Calculated properties

Formula; Symmetry; System; Method; Calculated energy band gap [eV]
RbPbBi; P63mc; +3% biaxial strain in the (11-20) plane; GW (G0W0@HSE06); 0.45